Calculated properties

At the r2SCAN level, BiAs3Te6 (space group P2_1/m) shows a directionally averaged hole effective mass (harmonic mean) of 0.425 m₀.